At the r²SCAN level, a Si dangling bond (backed by three Si, a model of the Pb1 centre) with P in place of the Si near the interface of SiO₂/Si(001) interface (Si side of interface 2, d = 0.7 Å) (remark: one site in one model; shallow levels aren't counted) shows a most stable charge state over the full Si bandgap of 0.00 e.